Crystal	Symmetry	Theory	Highest zone-centre mode frequency from r²SCAN, neglecting LO–TO splitting [1/cm]	Lowest cell-doubling phonon frequency (r2SCAN, negative if imaginary) [1/cm]	r²SCAN minimum phonon frequency (negative if imaginary, otherwise set to 0) [1/cm]	Highest frequency in the r²SCAN phonon dispersion [1/cm]	Phonon DOS centroid (r2SCAN) [1/cm]	ω<sub>upper</sub>/ω<sub>lower</sub> of the lowest phonon gap (r2SCAN, 1 if none)
In2V2O7	C2/m	harmonic phonons (r2SCAN, with PBEsol+U's Born charges)	789	58	0	866	365	1